Within vdW-DF-cx, the neutral K vacancy (6-fold site) in K3NaP2O6F2 [P-3m1] (supercell of 28 atoms) (remark: doubtful: the moment doesn't fit the electron count, so bands are partly filled on this k-mesh) is found to have a total magnetic moment per cell of 0.777 Bohr magnetons and a maximum site-projected spin moment of 0.141 Bohr magnetons.
Within DFT (PBEsol), the neutral Cd vacancy (site 3 of 3) in MgCd3S3Se [P3m1] (supercell of 32 atoms) (remark: doubtful) is found to have a total magnetic moment per cell of 0.104 Bohr magnetons and a maximum site-projected spin moment of 0.030 Bohr magnetons.
Within BEEF-vdW, Cr at the In position (site 1 of 2) in epsilon-InSe [P-6m2] (dopant: Cr, 25%) (remark: doubtful: the moment doesn't fit the electron count, so bands are partly filled on this k-mesh) is found to have a total magnetic moment per cell of 3.444 Bohr magnetons and a maximum site-projected spin moment of 3.367 Bohr magnetons.
In at the Ti position in TiSi5C6 [R3] (1 out of 4) was studied in DFT (PBEsol), where its total magnetic moment per cell equals 0.966 Bohr magnetons and its maximum site-projected spin moment equals 0.171 Bohr magnetons.
Within DFT (PBEsol), As substituting for Co in Mn2CoAl [F-43m] (1 in 8) (remark: doubtful) is found to have a total magnetic moment per cell of 16 Bohr magnetons and a maximum site-projected spin moment of 2.478 Bohr magnetons.
Within DFT (PBEsol), Sn at the In position in InAl3P4 [P-4m2] (1 out of 4) (remark: doubtful) is found to have a total magnetic moment per cell of 0.401 Bohr magnetons and a maximum site-projected spin moment of 0.044 Bohr magnetons.
Within HSE03, the neutral Ni vacancy (next to 1 Ca and 11 Ni) in CaNi8 [I4/mmm] (supercell of 27 atoms) is found to have a total magnetic moment per cell of 17.24 Bohr magnetons and a maximum site-projected spin moment of 0.966 Bohr magnetons.
Within r²SCAN+D3(BJ)-ATM, a neutral Cu vacancy in CuRhF6 [P-31c] (48-atom cell) is found to have a total magnetic moment per cell of 13 Bohr magnetons and a maximum site-projected spin moment of 0.955 Bohr magnetons.
Within DFT-LDA, neutral interstitial Se in MnSe2O5 [C2/c] (supercell of 32 atoms) is found to have a total magnetic moment per cell of 20 Bohr magnetons and a maximum site-projected spin moment of 4.783 Bohr magnetons.
Neutral interstitial P in MgV2P2O10 [C2/m] (supercell of 30 atoms) was studied in LDA+U, where its total magnetic moment per cell equals 6.998 Bohr magnetons and its maximum site-projected spin moment equals 2.258 Bohr magnetons.
Within DFT-LDA, Br at the O position in O1-NiO2 [P-3m1] (dopant: Br, 16.7%) (remark: doubtful: the moment doesn't fit the electron count, so bands are partly filled on this k-mesh) is found to have a total magnetic moment per cell of 0.897 Bohr magnetons and a maximum site-projected spin moment of 0.194 Bohr magnetons.
Sc at the Ca position (site 1 of 2) in two-layer pseudowollastonite (CaSiO3) (1 out of 6) was studied in r2SCAN meta-GGA, where its total magnetic moment per cell equals 1 Bohr magnetons and its maximum site-projected spin moment equals 0.574 Bohr magnetons.